Relaxed structures from a DFT study of vanadium (V, which isn't a vacancy) on Ge's site in Ge4SeS3 (P-1)

They can include metastable forms and reference structures, such as a clean host or a free molecule. Learned potentials proposed many of the starting structures, and made any amorphous part.

A periodic cell (Ge31S24Se8V, charge +3), relaxed in HSE06:
64
Lattice="2.3529 -11.3034 -0.0003 -11.5463 -0.0593 -0.0006 -3.515 2.8268 -10.6645" pbc="T T T"
Ge -1.145 -7.308 -9.541
Ge -13.755 -1.858 -9.452
Ge -6.773 -7.454 -9.351
Ge -10.267 -4.623 -9.362
Ge -8.035 -1.788 -9.432
Ge -11.421 0.973 -9.397
Ge -5.744 1.052 -9.445
Ge -4.502 -4.66 -9.327
S -9.14 -7.901 -9.096
S -3.437 -7.848 -9.109
S -4.573 -2.258 -9.1
S -13.811 0.559 -9.126
S -8.083 0.631 -9.091
S -12.677 -5.025 -9.045
S -6.877 -5.033 -8.991
S -10.376 -2.231 -9.043
S -5.14 0.606 -7.157
Se -0.541 -7.805 -7.144
S -9.768 -5.053 -7.046
S -3.97 -5.041 -6.995
Se -7.503 -2.158 -6.972
S -10.91 0.582 -7.025
Se -6.309 -7.833 -6.879
Se -1.733 -2.131 -6.933
Ge -2.781 0.974 -6.801
Ge -9.609 -7.453 -6.749
Ge -3.801 -7.439 -6.728
Ge -7.411 -4.677 -6.651
Ge -1.638 -4.639 -6.695
Ge -10.784 -1.798 -6.688
Ge -4.997 -1.775 -6.738
Ge -8.551 0.936 -6.718
Ge -1.861 -6.629 -4.122
Ge -4.149 -9.513 -3.975
S -1.747 -9.061 -4.026
Ge -11.085 -3.834 -4.005
Ge -8.95 -1.081 -3.985
Ge -7.661 -6.84 -3.865
Ge -5.28 -3.898 -3.905
Ge -9.978 -9.499 -3.765
Se -10.922 -6.354 -3.834
Ge -3.144 -1.075 -3.849
Se -6.443 -0.732 -3.783
Se -5.151 -6.426 -3.626
S -8.753 -3.467 -3.647
Se -12.226 -0.708 -3.568
S -2.939 -3.463 -3.476
S -7.614 -9.205 -3.357
V -1.679 -9.234 -1.773
S -2.152 -6.554 -1.689
S -4.122 -9.235 -1.569
S -8.148 -6.308 -1.566
S -5.849 -3.484 -1.595
S 0.006 -3.515 -1.599
S -9.3 -0.755 -1.556
S -3.713 -0.358 -1.626
S 0.753 -8.982 -1.525
Ge 0.998 -6.604 -1.3
Ge -8.201 -3.911 -1.296
Ge -5.966 -1.062 -1.289
Ge -4.495 -6.856 -1.199
Ge -2.278 -4.005 -1.177
Ge -0.094 -1.138 -1.119
Ge -7.019 -9.761 -1.042

A periodic cell (Ge31S24Se8V, charge -1, net moment 4 μB), relaxed in HSE06:
64
Lattice="2.3529 -11.3034 -0.0003 -11.5463 -0.0593 -0.0006 -3.515 2.8268 -10.6645" pbc="T T T"
Ge -6.828 -7.293 -9.574
Ge -12.503 -7.468 -9.464
Ge -5.701 0.977 -9.474
Ge -10.277 -4.656 -9.362
Ge -4.66 -4.678 -9.448
Ge -8.046 -1.786 -9.435
Ge -2.225 -1.801 -9.449
Ge -11.447 1.052 -9.411
S -3.399 -7.868 -9.219
S -4.621 -2.278 -9.163
S -9.241 -7.834 -9.127
S -12.666 -5.056 -9.084
S -7.016 -4.935 -9.071
S -10.411 -2.218 -9.093
S -13.835 0.578 -9.126
S -8.09 0.635 -9.112
S -4.036 -5.057 -7.167
Se -6.35 -7.768 -7.119
S -10.939 0.623 -7.06
S -5.148 0.598 -7.113
Se -0.621 -7.804 -6.955
S -9.816 -5.059 -7.009
Se -1.769 -2.155 -6.954
Se -7.542 -2.142 -6.946
Ge -3.839 -7.435 -6.815
Ge -5.017 -1.803 -6.783
Ge -8.57 1.015 -6.765
Ge -2.781 0.967 -6.783
Ge -9.618 -7.479 -6.748
Ge -7.45 -4.686 -6.678
Ge -1.652 -4.704 -6.749
Ge -10.799 -1.782 -6.742
Ge -7.722 -6.736 -3.981
Ge -11.129 -3.887 -3.952
Ge -5.336 -3.826 -3.976
Ge -9.979 -9.49 -3.87
Ge -8.862 -1.069 -3.941
Ge -3.948 -9.464 -3.822
Ge -1.896 -6.911 -3.825
Se -5.2 -6.355 -3.812
Ge -3.129 -1.038 -3.847
S -7.577 -9.125 -3.7
Se -10.947 -6.418 -3.717
S -8.749 -3.483 -3.663
S -2.968 -3.471 -3.67
Se -12.147 -0.732 -3.741
Se -6.34 -0.702 -3.71
S -1.714 -9.162 -3.08
S -4.707 -9.109 -1.567
S -8.057 -6.31 -1.602
S -2.369 -6.254 -1.558
S -5.822 -3.528 -1.609
S -0.063 -3.474 -1.6
S -9.277 -0.648 -1.596
S 1.288 -9.123 -1.504
S -3.452 -0.783 -1.483
Ge -7.081 -9.511 -1.33
Ge -4.749 -6.683 -1.308
Ge -8.201 -3.907 -1.326
Ge -2.474 -3.849 -1.327
Ge -11.636 -1.119 -1.28
Ge -10.41 -6.81 -1.238
Ge -5.802 -1.119 -1.233
V -0.95 -9.747 -0.671

A periodic cell (Ge31S24Se8V, charge -1, net moment 2 μB), relaxed in HSE06:
64
Lattice="2.3529 -11.3034 -0.0003 -11.5463 -0.0593 -0.0006 -3.515 2.8268 -10.6645" pbc="T T T"
Ge -6.787 -7.259 -9.552
Ge -12.499 -7.464 -9.467
Ge -4.653 -4.701 -9.474
Ge -5.7 0.97 -9.47
Ge -10.273 -4.65 -9.361
Ge -8.043 -1.783 -9.433
Ge -2.232 -1.806 -9.448
Ge -11.446 1.051 -9.416
S -3.393 -7.873 -9.224
S -4.63 -2.287 -9.162
S -9.182 -7.822 -9.148
S -12.665 -5.055 -9.081
S -7.024 -4.913 -9.059
S -10.412 -2.214 -9.092
S -13.836 0.58 -9.125
S -8.094 0.643 -9.113
S -4.041 -5.061 -7.182
Se -6.362 -7.776 -7.107
S -10.944 0.625 -7.064
S -5.155 0.597 -7.107
Se -0.611 -7.804 -6.958
S -9.82 -5.055 -7.004
Se -1.773 -2.156 -6.951
Se -7.551 -2.133 -6.939
Ge -9.612 -7.47 -6.759
Ge -3.847 -7.433 -6.829
Ge -5.023 -1.807 -6.786
Ge -8.573 1.005 -6.767
Ge -2.788 0.965 -6.785
Ge -7.454 -4.673 -6.669
Ge -1.656 -4.703 -6.748
Ge -10.804 -1.783 -6.741
Ge -7.717 -6.733 -3.978
Ge -11.13 -3.891 -3.954
Ge -5.336 -3.825 -3.98
Ge -9.984 -9.49 -3.858
Ge -8.859 -1.069 -3.939
Ge -3.129 -1.04 -3.855
Ge -3.948 -9.468 -3.822
Ge -1.894 -6.907 -3.83
Se -5.197 -6.352 -3.818
S -7.584 -9.122 -3.695
Se -10.948 -6.421 -3.72
S -8.75 -3.482 -3.66
S -2.966 -3.469 -3.671
Se -12.145 -0.734 -3.741
Se -6.335 -0.704 -3.71
S -1.712 -9.16 -3.075
S -4.707 -9.112 -1.57
S -8.057 -6.311 -1.601
S -2.37 -6.256 -1.564
S -5.823 -3.535 -1.611
S -0.063 -3.475 -1.602
S -9.277 -0.651 -1.594
S 1.277 -9.121 -1.491
S -3.46 -0.79 -1.485
Ge -7.08 -9.514 -1.327
Ge -4.749 -6.683 -1.309
Ge -8.203 -3.908 -1.323
Ge -2.474 -3.851 -1.324
Ge -11.638 -1.122 -1.28
Ge -10.414 -6.806 -1.23
Ge -5.813 -1.126 -1.229
V -0.95 -9.773 -0.674

A periodic cell (Ge31S24Se8V, charge +1, net moment 2 μB), relaxed in DD-RSH-CAM:
64
Lattice="2.3529 -11.3034 -0.0003 -11.5463 -0.0593 -0.0006 -3.515 2.8268 -10.6645" pbc="T T T"
Ge -12.57 -7.424 -9.531
Ge -6.865 -7.274 -9.507
Ge -4.688 -4.619 -9.455
Ge -13.753 -1.859 -9.464
Ge -8.064 -1.775 -9.465
Ge -5.727 0.983 -9.492
Ge -10.294 -4.618 -9.386
Ge -11.412 0.978 -9.422
S -3.452 -7.832 -9.27
S -9.147 -7.862 -9.179
S -4.615 -2.265 -9.166
S -12.671 -5.032 -9.082
S -7.03 -4.921 -9.06
S -10.423 -2.207 -9.089
S -13.809 0.57 -9.148
S -8.108 0.643 -9.118
S -4.04 -5.008 -7.186
Se -6.367 -7.774 -7.087
S -10.931 0.62 -7.053
S -5.144 0.635 -7.134
Se -0.563 -7.808 -7.016
S -9.805 -5.043 -7.027
Se -7.55 -2.107 -6.958
Se -1.767 -2.13 -6.95
Ge -9.6 -7.444 -6.77
Ge -3.881 -7.371 -6.826
Ge -5.028 -1.757 -6.767
Ge -8.564 0.988 -6.758
Ge -2.769 0.97 -6.808
Ge -1.664 -4.657 -6.74
Ge -7.454 -4.63 -6.652
Ge -10.795 -1.782 -6.719
Ge -7.743 -6.751 -3.963
Ge -11.114 -3.905 -3.962
Ge -5.345 -3.821 -3.974
Ge -8.856 -1.095 -3.959
Ge -9.977 -9.543 -3.863
Ge -3.089 -1.057 -3.871
Ge -3.954 -9.5 -3.796
Ge -1.879 -6.917 -3.784
Se -5.218 -6.358 -3.813
S -7.597 -9.143 -3.661
Se -10.944 -6.448 -3.697
S -8.736 -3.509 -3.68
S -2.967 -3.479 -3.677
Se -12.11 -0.772 -3.736
Se -6.318 -0.722 -3.702
S -1.707 -9.193 -2.975
S -4.725 -9.11 -1.565
S -8.07 -6.319 -1.592
S -5.818 -3.529 -1.599
S -0.035 -3.505 -1.603
S -9.249 -0.682 -1.6
S 1.252 -9.148 -1.455
S -2.381 -6.242 -1.539
S -3.437 -0.783 -1.453
Ge -7.075 -9.558 -1.308
Ge -4.773 -6.674 -1.314
Ge -8.211 -3.903 -1.329
Ge -2.454 -3.84 -1.33
Ge -11.599 -1.158 -1.256
Ge -10.416 -6.783 -1.208
Ge -5.835 -1.138 -1.214
V -0.938 -9.807 -0.774

A periodic cell (Ge31S24Se8V, net moment 3 μB), relaxed in DD-RSH-CAM:
64
Lattice="2.3529 -11.3034 -0.0003 -11.5463 -0.0593 -0.0006 -3.515 2.8268 -10.6645" pbc="T T T"
Ge -12.574 -7.435 -9.543
Ge -6.869 -7.279 -9.488
Ge -13.756 -1.864 -9.47
Ge -8.063 -1.777 -9.459
Ge -5.715 0.978 -9.491
Ge -10.296 -4.62 -9.383
Ge -4.679 -4.615 -9.431
Ge -11.411 0.984 -9.425
S -9.148 -7.859 -9.158
S -3.417 -7.865 -9.205
S -4.617 -2.262 -9.157
S -12.673 -5.035 -9.086
S -10.427 -2.205 -9.085
S -13.808 0.569 -9.141
S -8.1 0.64 -9.11
S -7.031 -4.918 -9.028
S -4.022 -5.02 -7.156
Se -6.356 -7.777 -7.06
S -10.928 0.622 -7.054
S -5.126 0.619 -7.122
Se -0.554 -7.815 -7.014
S -9.811 -5.042 -7.018
Se -7.545 -2.101 -6.951
Se -1.768 -2.134 -6.952
Ge -9.599 -7.446 -6.753
Ge -3.857 -7.394 -6.803
Ge -5.015 -1.769 -6.755
Ge -2.752 0.963 -6.793
Ge -1.648 -4.666 -6.737
Ge -10.799 -1.778 -6.714
Ge -8.56 0.99 -6.748
Ge -7.464 -4.623 -6.635
Ge -7.731 -6.751 -3.961
Ge -5.336 -3.833 -3.973
Ge -9.99 -9.507 -3.852
Ge -3.96 -9.484 -3.854
Ge -11.131 -3.901 -3.95
Ge -8.864 -1.08 -3.95
Ge -3.124 -1.057 -3.866
Ge -1.896 -6.918 -3.834
Se -5.207 -6.367 -3.815
S -7.589 -9.138 -3.67
Se -10.946 -6.434 -3.704
S -8.752 -3.496 -3.674
S -2.966 -3.489 -3.676
Se -12.138 -0.748 -3.739
Se -6.335 -0.722 -3.711
S -1.727 -9.176 -3.124
S -4.706 -9.115 -1.593
S -8.065 -6.31 -1.597
S -2.372 -6.266 -1.563
S -5.825 -3.538 -1.605
S -0.054 -3.489 -1.599
S -9.269 -0.663 -1.599
S 1.285 -9.132 -1.479
S -3.45 -0.822 -1.495
Ge -7.067 -9.531 -1.323
Ge -4.751 -6.691 -1.315
Ge -8.208 -3.904 -1.334
Ge -2.473 -3.856 -1.33
Ge -11.627 -1.136 -1.275
Ge -10.414 -6.82 -1.223
Ge -5.8 -1.132 -1.234
V -0.993 -9.767 -0.696

A periodic cell (Ge31S24Se8V, charge -1, net moment 2 μB), relaxed in DD-RSH-CAM:
64
Lattice="2.3529 -11.3034 -0.0003 -11.5463 -0.0593 -0.0006 -3.515 2.8268 -10.6645" pbc="T T T"
Ge -12.534 -7.432 -9.504
Ge -6.828 -7.265 -9.504
Ge -2.243 -1.796 -9.467
Ge -5.702 0.972 -9.456
Ge -10.279 -4.627 -9.377
Ge -4.636 -4.649 -9.444
Ge -8.055 -1.779 -9.443
Ge -11.438 1.03 -9.42
S -3.406 -7.862 -9.214
S -4.646 -2.257 -9.158
S -9.161 -7.825 -9.15
S -12.679 -5.031 -9.087
S -10.431 -2.198 -9.094
S -13.842 0.597 -9.137
S -8.103 0.651 -9.114
S -7.018 -4.914 -9.048
S -4.037 -5.041 -7.152
Se -6.351 -7.77 -7.071
S -10.952 0.628 -7.053
S -5.155 0.61 -7.09
Se -0.587 -7.795 -6.982
S -9.826 -5.037 -7.008
Se -7.568 -2.119 -6.931
Se -1.791 -2.141 -6.949
Ge -3.832 -7.416 -6.801
Ge -5.031 -1.802 -6.757
Ge -8.578 0.99 -6.757
Ge -2.778 0.969 -6.784
Ge -9.604 -7.441 -6.738
Ge -1.643 -4.687 -6.731
Ge -10.819 -1.784 -6.725
Ge -7.454 -4.656 -6.645
Ge -7.712 -6.74 -3.978
Ge -11.133 -3.889 -3.967
Ge -5.33 -3.834 -3.993
Ge -9.975 -9.496 -3.865
Ge -3.962 -9.483 -3.863
Ge -1.887 -6.907 -3.855
Ge -8.869 -1.078 -3.947
Ge -3.127 -1.071 -3.871
Se -5.188 -6.365 -3.821
S -7.575 -9.131 -3.695
Se -10.937 -6.424 -3.734
S -8.748 -3.49 -3.668
S -2.953 -3.497 -3.675
Se -12.138 -0.742 -3.737
Se -6.338 -0.722 -3.716
S -1.716 -9.175 -3.145
S -4.69 -9.127 -1.591
S -8.053 -6.316 -1.593
S -2.345 -6.286 -1.564
S -5.824 -3.549 -1.611
S -0.058 -3.487 -1.594
S -9.271 -0.662 -1.587
S 1.284 -9.122 -1.494
S -3.463 -0.814 -1.497
Ge -7.059 -9.526 -1.323
Ge -4.726 -6.7 -1.307
Ge -8.206 -3.91 -1.319
Ge -2.467 -3.873 -1.313
Ge -11.636 -1.133 -1.265
Ge -10.411 -6.803 -1.23
Ge -5.813 -1.146 -1.23
V -0.981 -9.769 -0.7

A periodic cell (Ge31S24Se8V, charge +3), relaxed in DD-RSH-CAM with forces of up to 0.15 eV/Å left:
64
Lattice="2.3529 -11.3034 -0.0003 -11.5463 -0.0593 -0.0006 -3.515 2.8268 -10.6645" pbc="T T T"
Ge -1.127 -7.283 -9.48
Ge -8.076 -1.796 -9.414
Ge -2.229 -1.821 -9.418
Ge -11.379 1.005 -9.374
Ge -5.72 1.035 -9.404
Ge -6.775 -7.44 -9.346
Ge -4.524 -4.668 -9.311
Ge -10.301 -4.576 -9.328
S -13.795 0.563 -9.168
S -9.155 -7.856 -9.099
S -3.416 -7.847 -9.13
S -10.451 -2.176 -9.059
S -4.624 -2.243 -9.126
S -8.074 0.644 -9.1
S -12.719 -5.004 -9.024
S -6.907 -5.028 -9.004
Se -0.526 -7.811 -7.099
S -5.122 0.603 -7.133
S -9.8 -5.016 -7.011
S -4.009 -5.034 -6.978
S -10.915 0.619 -7
Se -6.317 -7.811 -6.875
Se -7.55 -2.122 -6.937
Se -1.781 -2.11 -6.869
Ge -2.742 0.954 -6.853
Ge -5.027 -1.788 -6.768
Ge -9.591 -7.415 -6.743
Ge -3.805 -7.437 -6.739
Ge -1.674 -4.636 -6.662
Ge -10.789 -1.777 -6.688
Ge -8.544 0.965 -6.731
Ge -7.433 -4.648 -6.643
S -1.724 -9.139 -4.084
Ge -1.837 -6.615 -4.135
Ge -4.17 -9.585 -4.003
Ge -11.097 -3.797 -3.992
Ge -3.034 -1.168 -3.973
Ge -8.963 -1.098 -3.998
Se -10.918 -6.343 -3.863
Ge -5.26 -3.937 -3.886
Ge -9.987 -9.529 -3.82
Ge -7.669 -6.851 -3.843
Se -6.427 -0.783 -3.835
S -8.745 -3.476 -3.672
Se -5.121 -6.482 -3.585
S -2.886 -3.522 -3.493
Se -12.184 -0.728 -3.525
S -7.664 -9.211 -3.307
V -1.679 -9.244 -1.966
S -2.069 -6.691 -1.7
S -3.775 -0.114 -1.724
S -3.963 -9.322 -1.594
S 0.564 -8.942 -1.596
S -8.18 -6.302 -1.554
S -5.829 -3.455 -1.58
S 0.062 -3.56 -1.538
S -9.239 -0.75 -1.528
Ge 0.961 -6.531 -1.323
Ge -8.218 -3.882 -1.303
Ge -6.032 -1.043 -1.332
Ge -4.422 -6.92 -1.165
Ge -2.226 -4.03 -1.138
Ge -7.042 -9.777 -0.956
Ge -11.556 -1.24 -1.009

A periodic cell (Ge31S24Se8V, charge +3), relaxed in DD-RSH-CAM:
64
Lattice="2.3529 -11.3034 -0.0003 -11.5463 -0.0593 -0.0006 -3.515 2.8268 -10.6645" pbc="T T T"
Ge -1.15 -7.295 -9.563
Ge -13.755 -1.86 -9.468
Ge -8.044 -1.789 -9.451
Ge -5.744 1.052 -9.456
Ge -6.771 -7.445 -9.367
Ge -10.276 -4.616 -9.373
Ge -11.416 0.966 -9.409
Ge -4.505 -4.664 -9.329
S -9.134 -7.9 -9.112
S -3.439 -7.846 -9.12
S -12.681 -5.014 -9.058
S -4.576 -2.261 -9.101
S -10.385 -2.226 -9.05
S -13.811 0.558 -9.136
S -8.087 0.63 -9.108
S -6.883 -5.027 -8.99
Se -0.54 -7.802 -7.16
S -5.14 0.607 -7.164
S -9.773 -5.05 -7.053
S -3.969 -5.045 -6.996
Se -7.515 -2.153 -6.981
S -10.913 0.588 -7.027
Se -6.315 -7.828 -6.89
Se -1.744 -2.128 -6.939
Ge -9.608 -7.453 -6.755
Ge -2.78 0.979 -6.801
Ge -3.801 -7.447 -6.726
Ge -1.627 -4.646 -6.687
Ge -10.791 -1.792 -6.685
Ge -5.002 -1.773 -6.731
Ge -8.551 0.936 -6.726
Ge -7.421 -4.674 -6.641
Ge -1.874 -6.647 -4.114
Ge -4.145 -9.494 -4.009
S -1.751 -9.077 -4.015
Ge -11.095 -3.831 -4.013
Ge -8.94 -1.067 -3.995
Ge -7.665 -6.839 -3.868
Ge -5.282 -3.895 -3.91
Ge -9.969 -9.494 -3.768
Se -10.921 -6.361 -3.835
Ge -3.133 -1.079 -3.849
Se -6.427 -0.729 -3.792
S -8.76 -3.457 -3.653
Se -5.15 -6.426 -3.612
Se -12.211 -0.707 -3.553
S -2.941 -3.469 -3.467
S -7.615 -9.196 -3.337
V -1.682 -9.266 -1.714
S -2.142 -6.546 -1.668
S -4.136 -9.247 -1.576
S -8.147 -6.298 -1.566
S -5.849 -3.483 -1.592
S 0.015 -3.524 -1.594
S -9.293 -0.752 -1.554
S -3.698 -0.38 -1.588
S 0.775 -8.988 -1.514
Ge 1 -6.603 -1.3
Ge -8.202 -3.903 -1.301
Ge -5.977 -1.058 -1.286
Ge -4.486 -6.872 -1.18
Ge -2.273 -4.004 -1.159
Ge -0.078 -1.149 -1.09
Ge -7.028 -9.761 -1.009

A periodic cell (Ge31S24Se8V, charge -1, net moment 4 μB), relaxed in DD-RSH-CAM with forces of up to 0.11 eV/Å left:
64
Lattice="2.3529 -11.3034 -0.0003 -11.5463 -0.0593 -0.0006 -3.515 2.8268 -10.6645" pbc="T T T"
Ge -12.512 -7.454 -9.478
Ge -6.859 -7.281 -9.515
Ge -2.223 -1.8 -9.455
Ge -5.699 0.976 -9.474
Ge -10.274 -4.646 -9.366
Ge -4.642 -4.646 -9.419
Ge -8.048 -1.788 -9.443
Ge -11.438 1.034 -9.418
S -3.399 -7.866 -9.21
S -4.63 -2.257 -9.159
S -9.201 -7.832 -9.145
S -12.667 -5.044 -9.087
S -7.015 -4.921 -9.056
S -10.418 -2.21 -9.097
S -13.834 0.587 -9.136
S -8.094 0.637 -9.118
Se -6.364 -7.774 -7.08
S -4.039 -5.044 -7.134
S -10.946 0.619 -7.056
S -5.15 0.604 -7.106
Se -0.603 -7.807 -6.963
S -9.812 -5.06 -7.007
Se -1.777 -2.157 -6.949
Se -7.549 -2.134 -6.938
Ge -3.834 -7.427 -6.798
Ge -5.016 -1.802 -6.768
Ge -8.573 0.992 -6.763
Ge -2.776 0.957 -6.783
Ge -9.601 -7.474 -6.736
Ge -7.446 -4.679 -6.653
Ge -1.643 -4.71 -6.735
Ge -10.8 -1.791 -6.734
Ge -7.725 -6.732 -3.98
Ge -11.135 -3.876 -3.96
Ge -5.339 -3.822 -3.981
Ge -9.972 -9.488 -3.874
Ge -8.87 -1.07 -3.947
Ge -3.13 -1.055 -3.866
Ge -3.97 -9.468 -3.84
Ge -1.894 -6.894 -3.848
Se -5.198 -6.357 -3.82
S -7.57 -9.124 -3.707
Se -10.938 -6.411 -3.728
S -8.75 -3.484 -3.668
S -2.964 -3.486 -3.679
Se -12.141 -0.734 -3.743
Se -6.34 -0.711 -3.719
S -1.722 -9.161 -3.156
S -4.7 -9.112 -1.566
S -8.057 -6.311 -1.593
S -2.358 -6.271 -1.56
S -5.827 -3.536 -1.602
S -0.066 -3.48 -1.594
S -9.274 -0.65 -1.59
S 1.301 -9.119 -1.505
S -3.457 -0.822 -1.498
Ge -7.078 -9.51 -1.329
Ge -4.744 -6.68 -1.303
Ge -8.211 -3.906 -1.323
Ge -2.48 -3.86 -1.324
Ge -11.634 -1.123 -1.274
Ge -10.407 -6.804 -1.235
Ge -5.81 -1.132 -1.233
V -0.974 -9.754 -0.714
